crystal  symmetry  system  functional  result
Cu2MgO4  Pbcm  -  r²SCAN  compression modulus 118 GPa
KNaEuNbO5  P4/nmm, No. 129  -  Boltzmann equation in the hybrid HSE06  wave-like tunneling fraction of κL at 300 K from the Boltzmann transport equation with HSE06 13.90 %; average frequency-normalised phonon broadening at 300 K at the HSE06 level 4.6 %
PdSbAs  P2_13, No. 198  (210)-oriented surface  r²SCAN  work function 4.54 eV
Al2CN  P-4m2, No. 115  -  r2SCAN, from the Fermi surface  ⟨ωp⟩ 5.18 eV
RhBO3  R-3c, No. 167  -  DD-r2SCANH with spin-orbit coupling  smallest vertical gap relative to the band gap Eg, both from DD-r2SCANH 0.03 eV
Cs2RbCuSiTe4  Cm, No. 8  -  r²SCAN  compression modulus 13 GPa
BaSe3  P-42_1m, No. 113  temperature: 300  derived from AMSET without the carriers' screening of phonons (r2SCAN's bands fitted to HSE06's, with spin-orbit coupling), and from the phonons' Boltzmann equation (r2SCAN+rVV10)  dimensionless figure of merit at 600 K, optimised over electron concentration, with the phonon thermal conductivity scaled from 300 K 0.36
AgSe  F-43m, No. 216  -  r²SCAN  V/N 25.8 Å^3/atom